Computed values

lanthanum zirconium sulfide (LaZrS3) [Cmcm]
functional: r2SCAN
calculated band gap: 0.00 eV